Crystal; Space group; System; Functional; Remark; Surface formation energy [J/m^2]
tetragonal Pd₂Sb₂Y(100) surface; #129; 8.9 Å thick film; DFT (PBEsol); doubtful: it includes the strain energy of another functional's geometry; 0.7
rhombohedral AgBiS₂(112̄0) surface; #166; 8.3 Å thick film; DFT (PBE); doubtful: it includes the strain energy of another functional's geometry; 0.2
rhombohedral AgAlAu(112̄0) surface; #160; 4.4 Å thick film; DFT-LDA; doubtful: it includes the strain energy of another functional's geometry; 1.3
rock-salt CaTe; Fm-3m; (110) surface, 11.1 Å film; PBE+D3(BJ); doubtful: it includes the strain energy of another functional's geometry; 0.9
orthorhombic Mo₂NbW(010) surface; #35; 4.5 Å thick film; PET-MAD-S 1.6 (machine-learned potential); -; 2.8
tetragonal Al₂CuMn(110) surface; #123; 4.0 Å thick film; PET-OMat-S (machine-learned potential); -; 1.5
Al2PAs; P3m1; (11-20) surface, 7.9 Å film; SevenNet-l3i5 (machine-learned potential); -; 0.7
TiNbN2; P3m1; (11-20) surface, 4.8 Å film; SevenNet-l3i5 (machine-learned potential); -; 1.1
roquesite (CuInS₂); -; (110) face, 7.9 Å thick film; PBE+D4; doubtful: it includes the strain energy of another functional's geometry; 0.6
rhombohedral C₂NbSc(101̄0) surface; #166; 5.5 Å thick film; AM05; doubtful: it includes the strain energy of another functional's geometry; 3.9
chalcopyrite CuInTe₂(110) surface; -; 6.7 Å thick film; DFT (r2SCAN); -; 0.3
rhombohedral ordered SnS₀.₅Te₀.₅(112̄0) surface; #166; 4.3 Å thick film; optB88-vdW; doubtful: it includes the strain energy of another functional's geometry; 0.3